DFT results

Crystal	Space group	System	lab value	Theory	Theoretical bandgap [eV]
Zr3Sn	Cmcm	(001) surface, 10.3 Å film	bulk Zr3Sn (A15, Pm-3n): band gap = 0 eV (a metal, no gap)	hybrid DFT (HSE06)	0.00
RbAlSbH	R3m	(11-20) surface, 17.5 Å film	-	sX-LDA	1.55
CoFe3Ni8	Fmmm	-	-	DFT (r2SCAN)	0.00
Fe4Ni5 (100)	I4/mmm	11.3 Å slab	-	DFT (r2SCAN)	0.00
RaGa2Br6	R3	-	-	HSE06+D3(BJ)	4.21
Rh3Co7 (110)	Amm2	3.9 Å slab	-	PBEsol+DMFT	0.00
Hf2TaS3Se3	R3	2D sheet, layer count 2	-	r2SCAN+rVV10	0.00
ordered Cd0.4Zn0.6S0.6Se0.4 (100)	Imm2	7.9 Å slab	-	hybrid DFT (HSE06)	2.77
Fe5Pt5Pd2	-	(100) surface slab, thickness t ≈ 12 Å (ordered-cell indices)	-	DFT (r2SCAN)	0.00
Sc3O	R-3c	-	-	hybrid DFT (HSE06)	0.00
Sc2In2S	R-3m	(11-20) surface, 8.7 Å film	-	DFT-LDA	0.00
Pt4Ag	-	(101) surface slab, approx. thickness: 10 Å, orientation: {531} (parent cubic basis), substitution: Ni for outermost Pt	-	HISS	0.00
YNbAsO	P4/nmm	-	-	hybrid DFT (HSE06)	0.00
BaPd4B (001)	Pnma	17.9 Å slab	-	hybrid DFT (HSE06)	0.00
Cs2Te3	Immm	-	-	HSEsol	1.22
HfNb2Si2	-	(100) surface slab, thickness t ≈ 10 Å (ordered-cell indices)	-	hybrid DFT (HSE06)	0.00